compound	space group	theory	ΔE<sub>f</sub> [eV/atom]
SrMgAsH	P3m1	r²SCAN	-1.0